First-principles data

HSE06 run on gallium arsenide, Au substitutional on Ga (Au_Ga), neutral defect with 2 unpaired electrons (remark: rough, as its electronic state depends on the k-points) finished: on-site spring constant k_min of gold in the most compliant direction = 5.5 eV/Å², on-site force constant of Au along the intermediate principal axis = 5.5 eV/Å², maximum principal value of the onsite force-constant tensor Φii of the gold atom = 8.3 eV/Å²